Computed values

(0001)-oriented AlN (uppermost Al sites ¾ NH2, ¼ NH3) with N-bound MoO2Br left by HBr elimination between MoO2Br2 and a surface N-H group, reaction MoO2Br* + H2 → MoHO2* + HBr, lateral cell area 1.00 nm², under 10 Pa of gas; transition-state theory on ωB97M-V//r2SCAN+rVV10 (remark: not checked against measurements; an unconfirmed saddle; the polar slab has an unscreened field; the precursor's own reaction is doubtful; with estimated vibrations); Arrhenius activation energy Ea with the adsorbed state as initial state, T = 250 °C 1.69 eV; log10 of the first-order rate constant for reaction of the adsorbed species, in s⁻¹, at 250 °C -4.7; log10 of the reactive sticking probability at 250 °C -17.3
half-monolayer Cl adsorbed in the fourfold hollows of Cu(100) (c(2×2) overlayer), reaction RuO4 → RuO3(Cl)* + O* (insertion of its Ru=O into the surface's bond to Cl, with what it took from the surface in brackets, in which further bonds part too), 1.01 nm² supercell; r2SCAN+rVV10 (remark: other bonds change too); d(Ru–Cl) of the new bond in the product 2.22 Å; d(O–Cu) of the new bond in the product 1.98 Å
bare (110) face of tungsten, reaction HfCl4 → HfCl3* + Cl* at a full inhibitor layer of imidazole (bound by imidazole → C3H3N2* + ½ H2; 6.1 per nm²), lateral cell area 1.48 nm², under 10 Pa of gas; transition-state theory on rev-vdW-DF2//r2SCAN+rVV10 (remark: not checked against measurements; the inhibitors move aside, over an unknown barrier; with estimated vibrations); log10 of the first-order rate constant for reaction of the adsorbed species, in s⁻¹, at 250 °C -3.0
a-Al2O3 with a surface OH coverage of 7.2 per nm², reaction O-H* + MoO2Cl2 → O-MoO2Cl* + HCl at a full inhibitor layer of (dimethylamino)dimethyl(octyl)silane (bound by SiMe2(nOct)(NMe2) + H* → SiC10H23* + C2H7N; 2.7 per nm²), 1.11 nm² supercell; r2SCAN+rVV10 (remark: not checked against measurements; an unconfirmed saddle; one patch of a glass that a learned potential made; the slab has a lower form); apparent barrier (transition state vs. separated reactants) 0.71 eV; ETS − EIS, with the adsorbed state as initial state (IS) 1.34 eV
amorphous HfO2 with 6.7 OH per nm², trichloro(cyclopentadienyl)hafnium adsorbed on a full inhibitor layer of acetic acid (bound by AcOH + OH* → C2H3O2* + H2O; 6.7 per nm²), 1.19 nm² cell; transition-state theory on rev-vdW-DF2//r2SCAN+rVV10 (remark: not checked against measurements; one patch of a glass that a learned potential made; with estimated vibrations); Arrhenius activation energy of molecular desorption at 250 °C 0.89 eV; log10 of the rate constant for non-dissociative desorption in s⁻¹ at 150 °C 9.2; log10 of the rate constant for non-dissociative desorption in s⁻¹ at 250 °C 11.2; log10 of the rate constant for non-dissociative desorption in s⁻¹ at 350 °C 12.6
(2×1)-O/Mo(110) with 1/2 ML of O at 3-fold sites, MoCl5 adsorbed on a full inhibitor layer of aniline (bound by aniline → C6H6N* + ½ H2; 3.9 per nm²), less one molecule per cell,, 1.82 nm² supercell; optB88-vdW//r2SCAN+rVV10 (remark: not checked against measurements; the adsorbed precursor is ionized, so this holds only at about one per cell); molecular E_ads, negative for exothermic adsorption -1.32 eV
amorphous Si2N2O with 1.7 NH2, 3.4 OH and 3.4 NH per nm², reaction O-H* + Ru(EtCp)2 → O-Ru(EtCp)* + EtCpH (Ru(EtCp)2 = bis(ethylcyclopentadienyl)ruthenium) at a full inhibitor layer of (dimethylamino)trimethylsilane (bound by SiMe3(NMe2) + H* → SiC3H9* + C2H7N; 2.5 per nm²), less one molecule per cell,, 1.18 nm² cell, gas at 10 Pa; transition-state theory on optB88-vdW//r2SCAN+rVV10 (remark: not checked against measurements; its edge-sharing tetrahedra may be unusually reactive; one patch of a glass that a learned potential made; the slab has a lower form; with estimated vibrations); lg(r_net / s⁻¹) per site, competing pathways excluded, T = 150 °C -20.4; lg(r_net / s⁻¹) per site, competing pathways excluded, T = 250 °C -16.8; lg(r_net / s⁻¹) per site, competing pathways excluded, T = 350 °C -14.4
bare (0001) face of ruthenium, reaction Ru(EtCp)2 → C14H17Ru* + H* (by C-H scission; Ru(EtCp)2 = bis(ethylcyclopentadienyl)ruthenium) at a full inhibitor layer of (3-aminopropyl)triethoxysilane (bound by APTES → SiC9H22NO3* + ½ H2; 1.3 per nm²), less one molecule per cell,, lateral cell area 1.57 nm², under 10 Pa of gas; transition-state theory on r2SCAN+rVV10 (remark: not checked against measurements; a higher saddle may lie on the way; with estimated vibrations); Arrhenius activation energy Ea with the adsorbed state as initial state, T = 250 °C 0.23 eV; lg(A/s⁻¹) for the forward reaction of the adsorbed reactant, T = 250 °C 13.1; log10 of the first-order rate constant for reaction of the adsorbed species, in s⁻¹, at 250 °C 10.9; lg(k_rev/s⁻¹), T = 250 °C 7.0; log10 of the reactive sticking probability at 250 °C 0.0